[r2SCAN molecular dynamics] m-HfO₂(1̄11) fluorinated to 18.3 F atoms/nm², one impact of a neutral 25 eV H atom, incident along the normal, aimed at a point 0.1 Å from the highest Hf atom, on a line that passes 0.54 Å from F 1.8 Å above the top and 0.10 Å from Hf at the top, slab at 0 K, depths below the host's highest atom, negative above it (remark: one trajectory, not a mean): gain in potential energy (at 0.1 fs) = -0.01 eV, gain in potential energy (at 1 fs) = 0.03 eV, gain in potential energy (at 2 fs) = 0.39 eV, gain in potential energy (at 2.9 fs) = 1.41 eV, gain in potential energy (at 3.9 fs) = 7.47 eV, gain in potential energy (at 4.9 fs) = 2.52 eV
[r2SCAN molecular dynamics] Si(100)-(2×1), with one Cl on each dimer atom, then modified (Cl replaced by F: 1.7 per nm²), recoil ejection of F from the surface, kick along the outward normal to the F atom, which has 1 F-Si bond to the surface and lies 0.44 Å below the highest atom, 1.18 nm² cell at 0 K, one trajectory after a recoil of 6.889 eV: gain in potential energy (at 6.74 fs) = 1.64 eV, gain in potential energy (at 14.89 fs) = 3.35 eV, gain in potential energy (at 25.29 fs) = 4.56 eV, gain in potential energy (at 36.22 fs) = 5.31 eV, gain in potential energy (at 52.19 fs) = 5.77 eV, gain in potential energy (at 70.47 fs) = 5.82 eV
[r2SCAN molecular dynamics] bare α-Al2O3(1-102), recoil ejection of Al from the surface, kick along the outward normal to the Al atom, which has 5 Al-O bonds to the surface and lies 0.41 Å below the highest atom, 1.22 nm² cell at 0 K, one trajectory after a recoil of 19.8 eV: gain in potential energy (at 4.59 fs) = 1.70 eV, gain in potential energy (at 9.53 fs) = 4.86 eV, gain in potential energy (at 14.11 fs) = 7.21 eV, gain in potential energy (at 20.33 fs) = 9.54 eV, gain in potential energy (at 27.47 fs) = 10.78 eV, gain in potential energy (at 33.87 fs) = 11.72 eV
[r2SCAN molecular dynamics] α-quartz SiO2(0001) with 9.7 geminal silanols per nm², then modified (OH replaced by F: 6.3 per nm²), recoil ejection of SiF2 from the surface, kick along the outward normal to the group SiF2 as a whole, which has 2 Si-O bonds to the surface and whose Si lies 1.28 Å below the highest atom, 1.44 nm² cell at 0 K, one trajectory after a recoil of 17.77 eV (remark: may be off, as the trajectory didn't conserve energy well): gain in potential energy (at 7.51 fs) = 2.39 eV, gain in potential energy (at 16.49 fs) = 5.76 eV, gain in potential energy (at 26.23 fs) = 8.63 eV, gain in potential energy (at 42.73 fs) = 11.38 eV, gain in potential energy (at 84.73 fs) = 14.37 eV, gain in potential energy (at 200.23 fs) = 12.42 eV
[r2SCAN molecular dynamics] bare Pt(111), one impact of a neutral 6.8 eV Xe atom, incident at 45° from the normal, on a line that passes 0.44 Å from Pt at the top and 1.89 Å from Pt at the top, slab at 0 K, depths below the host's highest atom, negative above it (remark: one trajectory, not a mean): gain in potential energy (at 130.1 fs) = 2.82 eV, gain in potential energy (at 136.1 fs) = 2.75 eV, gain in potential energy (at 194.8 fs) = 1.90 eV, gain in potential energy (at 222.9 fs) = 1.87 eV, gain in potential energy (at 251 fs) = 2.00 eV, gain in potential energy (at 307.3 fs) = 1.34 eV
[r2SCAN molecular dynamics] adsorbate-free W(100), one impact of a neutral 15 eV He atom, normal impact, in-plane distance from the aim point 0.70 Å for outermost-layer W and 1.57 Å for W at depth 1.5 Å, sample at 0 K, depths referenced to the topmost host atom, negative outward (remark: one trajectory, not a mean): gain in potential energy (at 16.6 fs) = 1.95 eV, gain in potential energy (at 24.4 fs) = 0.98 eV, gain in potential energy (at 32 fs) = 0.66 eV, gain in potential energy (at 42 fs) = 0.41 eV, gain in potential energy (at 49.4 fs) = 0.39 eV, gain in potential energy (at 89.4 fs) = 0.37 eV
[r2SCAN molecular dynamics] β-Si3N4(0001) with 6.0 F and 6.0 NH per nm², recoil ejection of NH from the surface, 12.06 eV center-of-mass recoil of NH along the outward normal, with its N atom 1.32 Å below the highest atom and 2 N-Si bonds to the substrate, cell area 1.50 nm², T = 0 K, one trajectory: gain in potential energy (at 4.46 fs) = 2.22 eV, gain in potential energy (at 9.73 fs) = 5.75 eV, gain in potential energy (at 16.45 fs) = 7.02 eV, gain in potential energy (at 24.87 fs) = 7.53 eV, gain in potential energy (at 35.13 fs) = 8.96 eV, gain in potential energy (at 47.59 fs) = 9.63 eV
[r2SCAN molecular dynamics] pristine TiN(100), recoil ejection of N from the surface, kick 50° from the outward normal at a random open azimuth to the N atom, which has 5 N-Ti bonds to the surface and is outermost, 0.71 nm² cell at 0 K, one trajectory after a recoil of 12.61 eV: gain in potential energy (at 68.26 fs) = 9.26 eV
[r2SCAN molecular dynamics] graphite(0001), one impact of a neutral 48 eV Ar atom, incident along the normal, on a line that passes 0.70 Å from C at the top and 0.72 Å from C at the top, slab at 0 K, depths below the host's highest atom, negative above it (remark: one trajectory, not a mean): gain in potential energy (at 0.9 fs) = -0.02 eV, gain in potential energy (at 5.1 fs) = 0.31 eV, gain in potential energy (at 9.4 fs) = 3.03 eV, gain in potential energy (at 14.1 fs) = 13.17 eV, gain in potential energy (at 17.3 fs) = 21.10 eV, gain in potential energy (at 21.5 fs) = 23.38 eV
[r2SCAN molecular dynamics] initially bare Ru(0001), then modified (added Cl: 7.9 per nm²), recoil ejection of Cl from the surface, kick along the outward normal to the Cl atom, which has 3 Cl-Ru bonds to the surface and is outermost, 0.76 nm² cell at 0 K, one trajectory after a recoil of 3.513 eV: gain in potential energy (at 13.79 fs) = 0.75 eV, gain in potential energy (at 26.2 fs) = 1.48 eV, gain in potential energy (at 44.26 fs) = 2.12 eV, gain in potential energy (at 66.78 fs) = 2.53 eV, gain in potential energy (at 88.73 fs) = 2.70 eV
[r2SCAN molecular dynamics] adsorbate-free Cu(111), one impact of a neutral 35 eV Ar atom, normal incidence, impact parameters 0.71 and 1.90 Å to two top-layer Cu atoms, slab at 0 K, depth measured from the topmost host atom, positive inward (remark: one trajectory, not a mean): gain in potential energy (at 160.3 fs) = 15.69 eV
[r2SCAN molecular dynamics] Ge(100)-(2×1), with one Cl on each dimer atom, recoil ejection of GeCl from the surface, kick along the outward normal to the group GeCl as a whole, which has 3 Ge-Ge bonds to the surface and whose Ge lies 2.03 Å below the highest atom, 1.28 nm² cell at 0 K, one trajectory after a recoil of 6.496 eV: gain in potential energy (at 15.89 fs) = 0.78 eV, gain in potential energy (at 32.88 fs) = 2.24 eV, gain in potential energy (at 52.23 fs) = 3.22 eV, gain in potential energy (at 79.9 fs) = 3.59 eV, gain in potential energy (at 106.51 fs) = 3.82 eV, gain in potential energy (at 133.06 fs) = 4.12 eV
[r2SCAN molecular dynamics] H-passivated Si₀.₅Ge₀.₅(100)-2×1 (one H on every dimer atom) after an uptake of 2.4 HF/nm², recoil ejection of SiF3 from the surface, single trajectory, recoil energy 4.088 eV, whole SiF₃ group kicked along the outward surface normal, 1 Si–Ge bond to the surface, group's Si atom 1.01 Å below the topmost atom, 1.22 nm² cell, 0 K: gain in potential energy (at 17.8 fs) = 0.59 eV, gain in potential energy (at 37.3 fs) = 1.41 eV, gain in potential energy (at 59.8 fs) = 2.10 eV, gain in potential energy (at 89.8 fs) = 2.84 eV, gain in potential energy (at 131.8 fs) = 3.29 eV